Computed values

| compound | space group | experiment | method | heat of formation [eV/atom] |
|---|---|---|---|---|
| Ca3Hf2S7 | I4/mmm | - | MACE-MPA-0 (machine-learned potential) | -1.64 |
| hafnium germanate (HfGeO4) | I-4m2, no. 119 | - | RPA@r2SCAN | -2.68 |
| O6 Sn1 Sr2 Ti1 | Fm-3m, no. 225 | - | GGA-PBEsol | -2.76 |
| Hf1 Se1 Te1 | I2_12_12_1, no. 24 | - | RPA@r2SCAN | -0.80 |
| Cl6 Cs1 Na1 Rb1 Y1 | F-43m, no. 216 | - | PET-OMAD-S (machine-learned potential) | -2.17 |
| ordered MgS0.375Se0.5Te0.125 | P4/mmm, no. 123 | - | LDA | -1.38 |
| A15 V3Sn | - | formation enthalpy = -66.9 kJ/mol (cubic, 298 K) | r²SCAN | -0.11 |
| Ge2 Hf3 Nb3 Si1 | P-62m, no. 189 | - | rSCAN | -0.56 |